Computed values

| Formula | Symmetry | System | Method | Remark | Result |
|---|---|---|---|---|---|
| Sr2CdSb2 | Cmc21 | - | PBEsol | - | cell volume per atom 32.7 Å3/atom |
| ScZrBi | I4/mmm | Hf substituting for Zr, 1 in 10 | r2SCAN+rVV10 | - | average DOS within approximately ±0.4 eV of the Fermi level 0.901 states/eV per atom |
| Cs2Rb2OAt2 | I4/mmm, tetragonal | - | LDA | doubtful: it includes the strain energy of another functional's geometry | formation energy from the elements -1.41 eV per atom |
| TiPtSTe3 | P3m1, trigonal | - | MS-B86bl | - | average DOS within approximately ±0.4 eV of the Fermi level 0.511 states/eV per atom; spin polarization P close to the Fermi level 31.11 %; maximum local spin moment 0.245 μB |
| TiPd2Au4 | C2/m | (100) surface, 13.5 Å film | r2SCAN | - | calculated band gap 0.00 eV |
| TaRu5Al4 | P4/mmm, tetragonal | manganese substitutional on ruthenium (next to 4 Al, 6 Ru and 4 Ta), 1 in 20 | HSE06 | - | average DOS within approximately ±0.4 eV of the Fermi level 0.428 states/eV per atom |
| Ag2GeSTe2 | Cm, monoclinic | magnesium substitutional on silver, 1 in 12 | MACE-MPA-0 (machine-learned potential) | - | substitutional energy -1.65 eV |
| CoPt5 | P4/mmm | (110) surface, 7.7 Å film | r2SCAN | - | workfunction 5.48 eV |
| ScPt7 | Fm-3m, cubic | nickel substitutional on platinum (next to 10 Pt and 2 Sc), 1 in 28 | rMS-RPBEl | - | average DOS within approximately ±0.4 eV of the Fermi level 0.964 states/eV per atom |
| Ir2Pt | Cmcm, orthorhombic | cobalt substitutional on platinum, 1 in 12 | r2SCAN | - | lattice parameter a 3.856 Å; cell parameter along the b axis 11.64 Å; c-axis length 3.866 Å; mean dopant-site bond length (CN = 12) 2.700 Å; relative variation of the volume per atom -0.653 % |
| Y4AlSe2 | P21/m | neutral Al vacancy, 28-atom cell | r2SCAN | - | mean radial shift ⟨Δr⟩ of the defect's first neighbours (negative if inward) -0.139 Å; largest displacement magnitude among host-lattice atoms 0.345 Å |
| Sc2PtPd | Fm-3m, cubic | neutral palladium on the scandium site, 32-atom cell | r2SCAN+SOC | - | average DOS within approximately ±0.4 eV of the Fermi level 0.555 states/eV per atom |
| CaRhSi | P4/nmm, tetragonal | - | r2SCAN+SOC | - | cell volume per atom 19.5 Å3/atom |
| AgZn2AlSe4 (100) surface | I-42m, tetragonal | 8.6 Å film | vdW-DF-cx | - | ionization potential (IP) 5.50 eV |
| Ga2AlPAs2 (010) surface | Imm2, orthorhombic | 17.8 Å film | LDA | - | E_vac − E_CBM 4.48 eV |
| AgCu4Zn8 | C2/m, monoclinic | neutral hydrogen at an interstitial site, 26-atom cell, from the pure elements | LDA | doubtful: it includes the strain energy of another functional's geometry | defect formation energy 0.37 eV |
| Ge7Si | Pm, monoclinic | - | HISS | - | calculated largest energy gap near the Fermi level 0.794 eV; calculated gap between the highest occupied and lowest unoccupied levels 0.794 eV |
| Rb2NiBr4Cl2 | I4/mmm | (101) surface, 5.8 Å film | PBEsol | - | E_vac − E_CBM 5.51 eV |
| LaAg4Sn | F-43m, cubic | - | PBEsol | - | average DOS within approximately ±0.4 eV of the Fermi level 0.498 states/eV per atom; Voigt–Reuss–Hill shear modulus 11.44 GPa; VRH-averaged elastic modulus E 32.89 GPa; second-order elastic constant C11 91.72 GPa; second-order elastic constant C12 86.51 GPa; second-order elastic constant C44 26.92 GPa |
| ZnGeAs2 | P-4m2, tetragonal | silicon substitutional on germanium, 1 in 8 | PBEsol | - | average DOS within approximately ±0.4 eV of the Fermi level 0.078 states/eV per atom |
| RuNi4Al5 | P4/mmm, tetragonal | - | vdW-DF2 | - | average DOS within approximately ±0.4 eV of the Fermi level 0.476 states/eV per atom |
| NaBeP (11-20) surface | P-6m2, hexagonal | 9.1 Å film | MACE-MPA-0 (machine-learned potential) | - | surface formation energy 1.03 J/m² |
| L21 GdPd2In | - | - | MS-B86bl | - | magnetic moment per atom 1.81 μB/atom |
| TiAlIr2Co4 | Pmm2, orthorhombic | - | r2SCAN | - | magnetic moment per atom 0.74 μB/atom |